First-principles data

Cd substituting for In (site 6 of 6) in In6P2AsSb3 (Pmm2) (1 in 12) was studied in r2SCAN, where its substitution energy equals 0.6 eV.
Within HSE06, Pb substituting for Ga (next to 3 Pd, 2 Pt and 6 Ti) in Ti2PtPdGa2 (P-6m2) (1 in 12) is found to have a substitution energy of 1.6 eV.
Within rev-vdW-DF2, substitutional nickel on the zinc site (Ni_Zn) in trigonal Zn2Al7 (P-31m) (1 out of 6) (remark: doubtful: it includes the strain energy of another functional's geometry) is found to have a substitution energy of -0.9 eV.
Within MACE-MPA-0 (machine-learned potential), substitutional yttrium on the lanthanum site (Y_La) in double perovskite MgLa2GeO6 (1 out of 8) is found to have a substitution energy of 0.4 eV.
Substitutional manganese on the aluminum site (Mn_Al) (site 1 of 3) in ZrGa2-type TiAl2 (1 out of 24) was studied in r2SCAN+rVV10 (remark: doubtful: it includes the strain energy of another functional's geometry), where its substitution energy equals 0.4 eV.
Au substituting for Pb (site 7 of 7) in Pb7S4Se3 (Cm) (1 in 21) was studied in r2SCAN+rVV10 (remark: doubtful: it includes the strain energy of another functional's geometry), where its substitution energy equals 2.3 eV.
Within LDA, substitutional lead on the bismuth site (Pb_Bi) (5-fold site) in orthorhombic Ba2Ag4Bi3Sb (C222) (1 out of 9) (remark: doubtful: it includes the strain energy of another functional's geometry) is found to have a substitution energy of 0.5 eV.
Within optB88-vdW, substitutional magnesium on the hafnium site (Mg_Hf) in monoclinic HfSe3 (P21/m) (1 out of 8) (remark: doubtful: it includes the strain energy of another functional's geometry) is found to have a substitution energy of 3.2 eV.
Te substituting for Sb in Al2AsSb (R-3m) (1 in 13) was studied in MS1 (remark: doubtful: it includes the strain energy of another functional's geometry), where its substitution energy equals -0.5 eV.
Substitutional antimony on the bismuth site (Sb_Bi) in orthorhombic Cu3BiS4 (Pmn21) (1 out of 4) was studied in PET-MAD-S 1.6 (machine-learned potential), where its substitution energy equals -0.1 eV.
Within SCAN, substitutional niobium on the tantalum site (Nb_Ta) in tetragonal TiTaGe (I4/mmm) (1 out of 10) (remark: doubtful: it includes the strain energy of another functional's geometry) is found to have a substitution energy of -0.1 eV.
Within r2SCAN, substitutional zirconium on the tantalum site (Zr_Ta) in orthorhombic TaAl2 (Pnma) (1 out of 8) is found to have a substitution energy of -0.6 eV.
Within PET-OMAD-S (machine-learned potential), substitutional yttrium on the tungsten site (Y_W) in tetragonal W2B (I4/mcm) (1 out of 16) is found to have a substitution energy of 1.9 eV.
Sr substituting for Rb (site 2 of 2) in CsRb4Br5 (Immm) (1 in 12) was studied in r2SCAN, where its substitution energy equals 1.0 eV.
Within MACE-MPA-0 (machine-learned potential), substitutional tungsten on the titanium site (W_Ti) in hexagonal Ti2GaN (P63/mmc) (1 out of 16) is found to have a substitution energy of 2.2 eV.
Within PET-MAD-S 1.6 (machine-learned potential), substitutional gold on the platinum site (Au_Pt) (site 2 of 2) in rhombohedral Pt2Cu4Al9 (R3) (1 out of 4) is found to have a substitution energy of 2.2 eV.
Substitutional hafnium on the yttrium site (Hf_Y) in rhombohedral YInSe2 (R-3m) (1 out of 7) was studied in HSE06 (remark: doubtful: it includes the strain energy of another functional's geometry), where its substitution energy equals 2.6 eV.
Within PBEsol, substitutional zirconium on the copper site (Zr_Cu) in rhombohedral perovskite LaCuO3 (1 out of 8) is found to have a substitution energy of -7.6 eV.
Substitutional tin on the indium site (Sn_In) (site 3 of 3) in tetragonal ordered In0.875Ga0.125As (I-4m2) (1 out of 14) was studied in HSE06 (remark: doubtful: it includes the strain energy of another functional's geometry), where its substitution energy equals 1.1 eV.
Within r2SCAN, Hf substituting for Sc (next to 4 Cu, 7 Ga and 4 Sc) in Sc3Cu2Ga3 (Cmcm) (1 in 18) is found to have a substitution energy of 0.4 eV.
Sb substituting for S (site 3 of 3) in Hg5ZnS3Se3 (P3m1) (1 in 9) was studied in vdW-DF (remark: doubtful: it includes the strain energy of another functional's geometry), where its substitution energy equals 2.2 eV.
Within r2SCAN, substitutional carbon on the antimony site (C_Sb) in monoclinic SbTeSe (C2/m) (1 out of 12) is found to have a substitution energy of 3.7 eV.
Within r2SCAN+D3(BJ), substitutional sulfur on the fluorine site (S_F) in elpasolite Rb2NaTiF6 (1 out of 24) (remark: doubtful: the cells may differ in a second way, such as a distortion that only some of them made, so their differences needn't come from the stated change) is found to have a substitution energy of 2.6 eV.
Within HSE06, substitutional zirconium on the scandium site (Zr_Sc) (site 2 of 3) in trigonal Sc3HfC2Sb2 (P3m1) (1 out of 12) is found to have a substitution energy of -0.1 eV.
Within r2SCAN, substitutional indium on the gallium site (In_Ga) (5-fold site) in orthorhombic Ca2Zn4Ga3Al (C222) (1 out of 9) is found to have a substitution energy of 0.4 eV.
Substitutional cobalt on the magnesium site (Co_Mg) in tetragonal MgC2 (P42/mnm) (1 out of 16) was studied in r2SCAN, where its substitution energy equals 2.4 eV.
Within SCAN+rVV10, substitutional arsenic on the sulfur site (As_S) (site 3 of 3) in hexagonal Y3NiAlS7 (P63) (1 out of 14) (remark: doubtful: it includes the strain energy of another functional's geometry) is found to have a substitution energy of 2.4 eV.
Substitutional arsenic on the selenium site (As_Se) in tetragonal AgIn5S4Se4 (P-42m) (1 out of 8) was studied in r2SCAN, where its substitution energy equals 1.5 eV.
Within PBEsol, substitutional tellurium on the phosphorus site (Te_P) in monoclinic MoPAs (C2/m) (1 out of 12) is found to have a substitution energy of 1.8 eV.
Sb substituting for Si in Ag4SiO4 (P42/n) (1 in 4) was studied in vdW-DF-cx (remark: doubtful: it includes the strain energy of another functional's geometry), where its substitution energy equals 5.6 eV.
Within OFR2, Li substituting for Ca in CaV2O5 (P21/m) (1 in 4) (remark: doubtful: it includes the strain energy of another functional's geometry) is found to have a substitution energy of 2.7 eV.
Li substituting for Co in Co2AlSi2 (P-3m1) (1 in 12) was studied in SevenNet-0 (machine-learned potential), where its substitution energy equals 1.3 eV.